DFT results

With PET-OMat-S (machine-learned potential), we obtain for ordered Cs₀.₅Rb₀.₅Au (Amm2, No. 38) a bulk modulus B0 of 12 GPa.

With PBEsol, we obtain for PbCsCl₂Br (P4/mbm, No. 127) a bulk modulus B0 of 22 GPa.

Calculations on PtY₅Te₄ (I4/mmm, No. 139) with PBEsol yield a bulk modulus B0 of 70 GPa.

With PBEsol, we obtain for RhKRb₂Cl₆ (P3̄m1, No. 164) a bulk modulus B0 of 9 GPa.

Calculations on KRhSe2 (C2/m) with PBEsol yield a bulk modulus B0 of 59 GPa.

With PBEsol, we obtain for Ga₄YMg₂ (C2/c, No. 15) a bulk modulus B0 of 63 GPa.

With PET-OMAD-S (machine-learned potential), we obtain for Pb₆YSr (Fm3̄m, No. 225) a bulk modulus B0 of 46 GPa.

With PET-OMat-S (machine-learned potential), we obtain for Pt₃NiRh₆Ir₄ (P1, No. 1) a bulk modulus B0 of 268 GPa.

With r2SCAN, we obtain for InAu2SbBi2 (Cm) (remark: doubtful: it relaxed to a cell whose proportions differ from the given one's by over 8%) a bulk modulus B0 of 68 GPa.

With PBEsol, we obtain for Cr₃Mo₂C₂ (C2/m, No. 12) a bulk modulus B0 of 327 GPa.

With HSE06, we obtain for Al₆Rh₃W₂Nb (Cmmm, No. 65) a bulk modulus B0 of 189 GPa.

With r2SCAN, we obtain for K₂CsI₃ (I4/mmm, No. 139) a bulk modulus B0 of 11 GPa.

With r2SCAN, we obtain for ZnGeSbAs (I2₁2₁2₁, No. 24) a bulk modulus B0 of 61 GPa.

Calculations on Al₃Rh (P6₃/mmc, No. 194) with PET-MAD-S 1.6 (machine-learned potential) yield a bulk modulus B0 of 131 GPa.

Calculations on Nb₂TaSi₂ (P4/mbm, No. 127) with PBEsol yield a bulk modulus B0 of 213 GPa.

With PBEsol, we obtain for Li4Mg4BiAs3 (P-43m) a bulk modulus B0 of 44 GPa.